First-principles data

Crystal  Space group  Case  Method  Result
Sr3PtSn3  Imm2  partner: MgO(001)  r2SCAN  adhesion energy per unit area on MgO(001) from r2SCAN DFT 0.22 J/m2; W_adh/(2γ_film) on MgO(001) calculated with r²SCAN 0.29
Pd6Au5As  Immm  -  r2SCAN  adhesion energy per unit area on MgO(001) from r2SCAN DFT 0.75 J/m2; MgO(001) interface energy σ_int from r2SCAN DFT 1.66 J/m2; W_adh/(2γ_film) on MgO(001) calculated with r²SCAN 0.28
TaAlGe  Fdd2  -  r2SCAN  adhesion energy per unit area on MgO(001) from r2SCAN DFT 0.88 J/m2
Li2Cu3  P-1  -  r2SCAN  adhesion energy per unit area on MgO(001) from r2SCAN DFT 0.49 J/m2; MgO(001) interface energy σ_int from r2SCAN DFT 1.54 J/m2; W_adh/(2γ_film) on MgO(001) calculated with r²SCAN 0.26
SrInGe  P4/nmm  partner: MgO(001), face: (0 0 1)  r2SCAN  adhesion energy per unit area on MgO(001) from r2SCAN DFT 0.21 J/m2; W_adh/(2γ_film) on MgO(001) calculated with r²SCAN 0.23; MgO(001) interface energy σ_int from r2SCAN DFT 1.35 J/m2
Li2AuSn  F-43m  -  r2SCAN  adhesion energy per unit area on MgO(001) from r2SCAN DFT 0.32 J/m2; MgO(001) interface energy σ_int from r2SCAN DFT 1.51 J/m2; W_adh/(2γ_film) on MgO(001) calculated with r²SCAN 0.22
WAl  P4/nmm  -  r2SCAN  adhesion energy per unit area on MgO(001) from r2SCAN DFT 0.30 J/m2; MgO(001) interface energy σ_int from r2SCAN DFT 2.10 J/m2; W_adh/(2γ_film) on MgO(001) calculated with r²SCAN 0.12